With DFT (r2SCAN), we obtain for manganese iron cobalt arsenide (Mn5FeCo2As2) in P4_2/mmc a transport spin polarization for the optimal current direction of 18 %, a maximum altermagnetic spin splitting of 0.78 eV, an average altermagnetic (AM) splitting of opposite-spin bands of 0.114 eV and an energy by which the lowest altermagnetic ordering is favored over its best non-AM competitor of 89.2 meV per magnetic atom.
With r²SCAN+U, we obtain for nickel manganese oxide (NiMnO3) in R3c a transport spin polarization for the optimal current direction of 0.0 %, a maximum altermagnetic spin splitting of 0.00 eV, an average altermagnetic (AM) splitting of opposite-spin bands of 0.000 eV and an energy by which the lowest altermagnetic ordering is favored over its best non-AM competitor of -23.2 meV per magnetic atom.
With r²SCAN+U, we obtain for chromium titanium oxide (Cr2TiO5) in C2/c a transport spin polarization for the optimal current direction of 0.0 %, a maximum altermagnetic spin splitting of 0.00 eV, an average altermagnetic (AM) splitting of opposite-spin bands of 0.000 eV and an energy by which the lowest altermagnetic ordering is favored over its best non-AM competitor of -10.9 meV per magnetic atom.
With r²SCAN+U, we obtain for Ni2(PO4)F in C2/m a transport spin polarization for the optimal current direction of 0.0 %, a maximum altermagnetic spin splitting of 0.00 eV, an average altermagnetic (AM) splitting of opposite-spin bands of 0.000 eV and an energy by which the lowest altermagnetic ordering is favored over its best non-AM competitor of -6.1 meV per magnetic atom.